r2SCAN run on tetragonal Hf₂Pd₂AlSb (I-42d, tetragonal), Hf 4f core level, reference: hafnium, in space group 194 finished: binding energy from the valence band top = 14.94 eV, binding energy shift = 0.74 eV, initial state part of the shift = 0.55 eV, screening part of the shift = 0.19 eV
HSE06 run on orthorhombic perovskite barium titanium oxide, Ba 3d5/2 core level finished: binding energy from the valence band top = 772.47 eV
HSE06 run on monoclinic AuAsO₄ (C2/c, monoclinic), O 1s core level finished: binding energy from the valence band top = 527.81 eV
HSE06 run on orthorhombic RbFe₂Te₃ (Cmcm, orthorhombic), Te 3d5/2 core level finished: binding energy from the valence band top = 568.80 eV
HSE06 run on černýite (CCdTS), Cu 2p3/2 core level finished: binding energy from the valence band top = 929.42 eV
HSE06 run on RbAuUSe3 (Cmcm), Au 4f7/2 core level finished: binding energy from the valence band top = 82.56 eV
r2SCAN run on ZnInGaO4 (R3m), Ga 2p core level, reference: gallium, in space group 64 finished: binding energy from the valence band top = 1115.90 eV, binding energy shift = -0.50 eV, initial state part of the shift = -2.60 eV, screening part of the shift = 2.10 eV
HSE06 run on orthorhombic CaYO(BO₃) (Pnma, orthorhombic), Ca 2p3/2 core level finished: binding energy from the valence band top = 342.94 eV
HSE06 run on orthorhombic YCuS₂ (Pnma, orthorhombic), S 2p3/2 core level finished: binding energy from the valence band top = 160.52 eV
r2SCAN run on monoclinic tungstic oxide (P2₁/c, monoclinic), O 1s core level, reference: IrO2, in space group 136 finished: binding energy from the valence band top = 528.17 eV, binding energy shift = -1.83 eV, initial state part of the shift = -2.98 eV, screening part of the shift = 1.15 eV
HSE06 run on ZrS2 (P63mc), S 2p3/2 core level finished: binding energy from the valence band top = 159.98 eV
r2SCAN run on wurtz-stannite Cu₂HgSiS₄, Cu 2p core level, reference: copper, in space group 225 finished: binding energy from the valence band top = 932.26 eV, binding energy shift = -0.44 eV, initial state part of the shift = -1.49 eV, screening part of the shift = 1.05 eV
HSE06 run on orthorhombic Sr₃SiO (Pnma, orthorhombic), Si 2p3/2 core level finished: binding energy from the valence band top = 97.90 eV
r2SCAN run on Cu2SiS3 (Cmc21), Cu 2p core level, reference: copper, in space group 225 finished: binding energy from the valence band top = 932.51 eV, binding energy shift = -0.19 eV, initial state part of the shift = -1.22 eV, screening part of the shift = 1.03 eV
HSE06 run on orthorhombic stannous tungstate, Sn 3d5/2 core level finished: binding energy from the valence band top = 482.19 eV
HSE06 run on monoclinic CaV₃O₈ (C2/m, monoclinic), O 1s core level finished: binding energy from the valence band top = 527.09 eV